DFT results

formula & system & functional & remark & result \\
\hline
V_O defect in amorphous InGaZnO₄ generated with a cooling rate of 270 K/ps & 168-atom sample no. 5 & DFT-r2SCAN & a learned potential made the glass; not checked against measurements; corrected for the glass's own relaxation; a lower path may be missing & long-range migration barrier from the deepest site (charge +2) 0.92 eV \\
interstitial hydrogen in amorphous indium zinc oxide (In:Zn = 2:1) & 168-atom sample no. 2 & HSE06 (relaxed in HSE06) & a learned potential made the glass; the activation energy is too high, to judge by measurements & long-range migration barrier from the deepest site (charge +1) 1.36 eV \\